Calculated properties

| compound | space group | case | theory | remark | substitution energy E_sub [eV] |
|---|---|---|---|---|---|
| LaRuSi2 | P21/m, No. 11 | barium atom occupying a lanthanum lattice site, substitution level 1/8 | r²SCAN+SOC | doubtful: it includes the strain energy of another functional's geometry | 1.74 |